[LDA] rhombohedral Ga2TeSe (space group R3m, no. 160): Hill shear modulus = 17.78 GPa, E_VRH = 44.59 GPa, elastic constant C11 = 89.40 GPa, elastic constant C12 = 22.64 GPa, elastic constant C13 = 13.30 GPa